Simulation summary

AgNH3Br in P21/m, monoclinic, (100) slab, outermost layer Br, subsurface 2 H, from the bulk band edges / r²SCAN+rVV10 / electron affinity 4.30 eV